First-principles data

Calculations on WMoN2 (Imm2) (-0.8% biaxial strain in the (010) plane) with r2SCAN yield a unit cell dimension a of 2.828 Å, a lattice constant b of 11.50 Å, a c-axis length of 4.911 Å, a density ρ of 12.80 g/cm3, a ⟨d<sub>NN</sub>⟩ of 2.165 Å and a min. Mo–1NN distance of 2.168 Å.

With PBE, we obtain for orthorhombic CdZnTe<sub>2</sub> (Pmm2) a unit cell dimension a of 4.512 Å, a lattice constant b of 4.512 Å, a c-axis length of 19.32 Å, a density ρ of 5.486 g/cm3, a ⟨d<sub>NN</sub>⟩ of 2.747 Å and a min. Te–1NN distance of 2.698 Å.

With PBE+D3(BJ), we obtain for hexagonal TaMoS<sub>2</sub>Se<sub>2</sub> (P-6m2) (-1% (0001) biaxial strain) a unit cell dimension a of 3.252 Å, a c-axis length of 12.40 Å, a density ρ of 7.296 g/cm3, a ⟨d<sub>NN</sub>⟩ of 2.493 Å, a min. Se–1NN distance of 2.564 Å and a maximum first-shell Se–neighbour separation r<sub>max</sub> of 2.564 Å.

Calculations on orthorhombic Ta<sub>3</sub>NbS<sub>8</sub> (Pmm2) (-0.5% (010) biaxial strain) with PBE+D3(BJ) yield a unit cell dimension a of 3.282 Å, a lattice constant b of 11.68 Å, a c-axis length of 5.693 Å, a density ρ of 6.788 g/cm3, a ⟨d<sub>NN</sub>⟩ of 2.460 Å and a min. Ta–1NN distance of 2.452 Å.